DFT results

Cd2GeP4 [Pnma, No. 62]
functional: r2SCAN + SOC
remark: The undoped crystal's own electrons and holes change the coefficient by 10 μV/K or more up to 10¹⁸ per cm³ at 900 K, and the second set's often at heavier doping and lower temperature too. Those values hang on the gap, and on giving electrons and holes the same relaxation time. r2SCAN usually makes a gap too narrow. HSE06 gives these bands a gap of 1.26 eV
undoped thermopower at 600 K with ∇T along a: 146 μV K⁻¹
undoped thermopower at 900 K with ∇T along a: 212 μV K⁻¹
thermopower S (undoped, b direction, 600 K): -652 μV K⁻¹
thermopower S (undoped, b direction, 900 K): -453 μV K⁻¹
intrinsic Seebeck coefficient along the c axis at 600 K: 99 μV K⁻¹
intrinsic Seebeck coefficient along the c axis at 900 K: 22 μV K⁻¹

Sb2Te5 [C2/m, No. 12]
functional: r2SCAN + SOC
remark: The undoped crystal's own electrons and holes change the coefficient by 10 μV/K or more up to 10¹⁹ per cm³ at 600 K and up to 10¹⁹ at 900 K, and the second set's often at heavier doping and lower temperature too. Those values, of which some even have their sign reversed, hang on the gap, and on giving electrons and holes the same relaxation time. r2SCAN usually makes a gap too narrow. HSE06 gives these bands a gap of 0.49 eV
S_undoped(300 K) with DOS scattering: -344 μV K⁻¹
S_undoped(600 K) with DOS scattering: -205 μV K⁻¹
S_undoped(900 K) with DOS scattering: -141 μV K⁻¹

AlIn2MoO6 [R3, No. 146]
functional: r2SCAN+U
average on-site harmonic force constant for indium: 266 N/m
average on-site harmonic force constant for aluminum: 258 N/m
average on-site harmonic force constant for molybdenum: 385 N/m
average on-site harmonic force constant for oxygen: 215 N/m

Ba3CoO9Ru2 [P-3m1, No. 164], at 600 K
functional: r2SCAN+U
cubic force at classical thermal amplitudes (% of harmonic): 24
four-phonon percentage of the total scattering rate of heat-carrying phonons: 9
wave-like tunneling share of κL in percent: 17

Al6Ge5 [R-3c]
functional: r2SCAN + SOC
remark: The undoped crystal's own electrons and holes change the coefficient by 10 μV/K or more up to 10¹⁸ per cm³ at 600 K and up to 10¹⁹ at 900 K, and the second set's often at heavier doping and lower temperature too. Those values, of which some even have their sign reversed, hang on the gap, and on giving electrons and holes the same relaxation time. r2SCAN usually makes a gap too narrow. HSE06 gives these bands a gap of 0.78 eV
Seebeck coefficient α at 300 K without doping: -274 μV K⁻¹
Seebeck coefficient α at 600 K without doping: -187 μV K⁻¹
Seebeck coefficient α at 900 K without doping: -117 μV K⁻¹

BaBiFSe2 [P4/nmm, No. 129], mobile electrons
functional: r2SCAN + SOC
remark: The undoped crystal's own electrons and holes change the coefficient by 10 μV/K or more up to 10¹⁹ per cm³ at 600 K and up to 10¹⁹ at 900 K, and the second set's often at heavier doping and lower temperature too. Those values hang on the gap, and on giving electrons and holes the same relaxation time. r2SCAN usually makes a gap too narrow. HSE06 gives these bands a gap of 0.54 eV
Seebeck coefficient (1e+18 cm⁻³ doping, 600 K): -321 μV K⁻¹
Seebeck coefficient (1e+19 cm⁻³ doping, 600 K): -311 μV K⁻¹
Seebeck coefficient (1e+20 cm⁻³ doping, 600 K): -136 μV K⁻¹
Seebeck coefficient (1e+21 cm⁻³ doping, 600 K): -48 μV K⁻¹

B2O6SrTi [R-3, No. 148], at 600 K
functional: r2SCAN
cubic force at classical thermal amplitudes (% of harmonic): 19
four-phonon percentage of the total scattering rate of heat-carrying phonons: 15
wave-like tunneling share of κL in percent: 20

tetragonal garnet CaGeO3
functional: r2SCAN
frequency of the highest polar LO mode: 819 cm-1